{"compound": "an O vacancy in amorphous In-Zn oxide (In:Zn = 1:2)", "method": "HISS + transition-state theory with r²SCAN prefactors", "remark": "a learned potential made the glass; not checked against measurements", "std. dev. over samples of the defect's diffusion activation energy, q = +2, 100–400 °C [eV]": 0.25}